[r²SCAN+rVV10] Na₂CaCu₂Ge₂Se₆ (#5): ρ_calc = 4.41 g/cm³, E_hull (compound itself excluded from the hull) = 47 meV atom⁻¹, E_coh = 3.69 eV per atom
[r²SCAN+rVV10] SnTe5 (P2/m), (110) surface: surface energy γ = 0.32 J/m2